With PET-OMAD-S+D3(BJ) (machine-learned potential), we obtain for InS (P6₃/mmc) a softest optical mode frequency at q = 0 (negative if unstable) of 24.07 cm^-1.
With SevenNet-0 (machine-learned potential), we obtain for CoNi2Ge6 (I4/mmm) a softest optical mode frequency at q = 0 (negative if unstable) of 58.94 cm^-1.
Calculations on Pb₂ZrTiO₆ (I4/m) with DFT (PBE) yield a softest optical mode frequency at q = 0 (negative if unstable) of -89.89 cm^-1.
With PET-OMat-S (machine-learned potential), we obtain for HfZrMo₄N₆ (C2/m) a softest optical mode frequency at q = 0 (negative if unstable) of -189.7 cm^-1.